{"formula": "In2O3", "sg": "C2/m", "case": "+3% uniaxial strain along [100]", "xc": "optB86b-vdW", "theoretical smallest direct gap [eV]": 0.853, "measured": "unstrained In2O3 (cubic, Ia-3): band gap 2.8 eV (direct)"}
{"formula": "MgZn3Si2S8", "sg": "R-3m", "xc": "r²SCAN", "heat of formation [eV/atom]": -0.80}
{"formula": "L10 NiFe", "sg": "P4/mmm", "xc": "HSE06", "remark": "doubtful: it relaxed to a cell whose proportions differ from the given one's by over 8%", "softest optical mode frequency at q = 0 (negative if unstable) [cm-1]": 219.0}
{"formula": "SrMgCuGa", "sg": "R3m", "xc": "PBEsol", "basal-plane ρλ [10⁻¹⁶ Ω m²]": 11.38, "product of resistivity and electron mean free path along the c direction [10⁻¹⁶ Ω m²]": 24.73, "Poisson's ratio (Voigt–Reuss–Hill average)": 0.270, "speed of sound (longitudinal, polycrystalline) [km/s]": 3.964, "polycrystalline shear wave velocity [km/s]": 2.225, "Debye temperature from elastic constants [K]": 256.5}
{"formula": "Li6AsBi", "sg": "P-6m2", "xc": "PBEsol", "volume [Å³/atom]": 18.1}
{"formula": "Zn4N2BrI", "sg": "R-3m", "xc": "PBEsol", "volume [Å³/atom]": 15.2}
{"formula": "Ti5Zn", "sg": "P4/mmm", "xc": "BEEF-vdW", "volume [Å³/atom]": 16.8}
{"formula": "Pt2InF8", "sg": "C2/m", "case": "+1% biaxial strain in the (010) plane", "xc": "HISS", "density of states within about 0.4 eV of the Fermi energy [states/eV per atom]": 0.165}
{"formula": "BeCdSe2", "sg": "Pmn2_1", "xc": "HSE06", "heat of formation [eV/atom]": -0.79}
{"formula": "Ti6In2N", "sg": "P-3m1", "xc": "LDA", "volume [Å³/atom]": 15.4}
{"formula": "Ba2CaSe3", "sg": "P-3m1", "case": "on the lattice of Ba2CaS3", "xc": "HSE06", "theoretical band gap Eg [eV]": 2.51}
{"formula": "Mg3Zn4S5Se2", "sg": "R3m", "xc": "SevenNet-0+D3(BJ) (machine-learned potential)", "remark": "without LO-TO splitting", "top zone-centre optical mode [cm-1]": 360}
{"formula": "high-temperature hexagonal BaAl2O4", "case": "+3.6% shear strain between [1-100] and [0001]", "xc": "DD-PBE0", "theoretical band gap Eg [eV]": 7.35, "measured": "unstrained BaAl2O4 (P63): band gap 5.8 eV (approximate)"}
{"formula": "Mg4ZnCdSe6", "sg": "C2/m", "xc": "MACE-MPA-0 (machine-learned potential)", "bulk modulus B0 [GPa]": 62}
{"formula": "HfRuNiSi2", "sg": "I-4m2", "xc": "HSE06", "remark": "without LO-TO splitting", "top zone-centre optical mode [cm-1]": 543}
{"formula": "Cu2In", "sg": "C2/c", "case": "-1.2% biaxial strain in the (010) plane", "xc": "CHGNet 0.3.0 (machine-learned potential)", "ΔE vs. the undeformed cell [meV atom⁻¹]": 1.069, "mean in-plane stress (negative in compression) [GPa]": -0.965}
{"formula": "AgAuIn2S4", "sg": "I-4", "xc": "r2SCAN+SOC", "volume [Å³/atom]": 24.3}
{"formula": "LaRh2Si2P", "sg": "I4/mmm", "xc": "HSE06", "remark": "without LO-TO splitting", "top zone-centre optical mode [cm-1]": 438}
{"formula": "CrCo2", "sg": "Fmmm", "xc": "r²SCAN", "mass density [g/cc]": 9.073, "average nearest-neighbour interatomic distance [Å]": 2.437, "lattice constant a [Å]": 3.473, "unit-cell parameter b [Å]": 3.478, "unit cell dimension c [Å]": 10.30, "mean distance d_avg of the 12 nearest atoms from the Co site [Å]": 2.449}
{"formula": "SrAu2Zn2", "sg": "I4/mmm", "xc": "PBEsol", "volume [Å³/atom]": 20.7}
{"formula": "BeZnSTe", "sg": "R3m", "case": "+1.6% uniaxial strain along [0001], other dimensions held", "xc": "HSE06", "theoretical band gap Eg [eV]": 1.67}
{"formula": "FeCoB2", "sg": "Imm2", "case": "on the lattice of FeRuB2", "xc": "MACE-MPA-0 (machine-learned potential)", "remark": "without LO-TO splitting", "top zone-centre optical mode [cm-1]": 661}
{"formula": "Mg3MoP4", "sg": "Pmn2_1", "xc": "HSE06", "remark": "without LO-TO splitting", "top zone-centre optical mode [cm-1]": 436}
{"formula": "Au2Ag2SnSb", "sg": "I4mm", "xc": "LDA", "remark": "doubtful: it includes the strain energy of another functional's geometry", "heat of formation [eV/atom]": -0.05}
{"formula": "HfZr2S2Se4", "sg": "P3m1", "case": "at 3 GPa", "xc": "MACE-MPA-0+D3(BJ) (machine-learned potential)", "softest optical mode frequency at q = 0 (negative if unstable) [cm-1]": 24.06}
{"formula": "chalcopyrite AgAlS2", "sg": "I-42d", "case": "+1% uniaxial strain along [001]", "xc": "r²SCAN", "softest optical mode frequency at q = 0 (negative if unstable) [cm-1]": 37.76, "mean high-frequency relative permittivity": 5.261, "directionally averaged long-wavelength refractive index": 2.294, "Δn (ne − no)": -0.067, "measured": "unstrained AgAlS2 (chalcopyrite, I-42d): refractive index 2.3"}
{"formula": "MgBeZnTe3", "sg": "P3m1", "xc": "HSE12s", "theoretical smallest direct gap [eV]": 2.895, "directionally averaged hole effective mass (harmonic mean) [m_0]": 0.316}
{"formula": "CdZn3Se2Te2", "sg": "Cm", "case": "+2.4% biaxial strain in the (001) plane", "xc": "r²SCAN", "volume [Å³/atom]": 27.8}
{"formula": "TiIrGe", "sg": "P-6m2", "case": "+1.5% uniaxial strain along [0001], other dimensions held", "xc": "PET-OMat-S (machine-learned potential)", "ΔE vs. the undeformed cell [meV atom⁻¹]": 3.084, "uniaxial stress (tension positive) [GPa]": 4.136}
{"formula": "HgAlSI", "sg": "P3m1", "xc": "rVV10", "volume [Å³/atom]": 29.8}
{"formula": "InGaPBi", "sg": "P3m1", "xc": "WC", "shear modulus (VRH average) [GPa]": 23.60, "modulus of elasticity (Hill average) [GPa]": 61.42, "elastic stiffness constant C11 [GPa]": 86.22, "elastic stiffness constant C12 [GPa]": 40.28, "elastic stiffness constant C13 [GPa]": 25.96, "elastic stiffness constant C33 [GPa]": 106.5}
{"formula": "NiO2F2", "sg": "P-1", "xc": "r2SCAN+rVV10", "unit-cell parameter b [Å]": 4.884, "unit cell dimension c [Å]": 5.289, "mass density [g/cc]": 3.973, "average nearest-neighbour interatomic distance [Å]": 1.602, "d_min(F–first shell) [Å]": 1.818, "longest F–X distance (X = first-shell neighbor) [Å]": 1.950}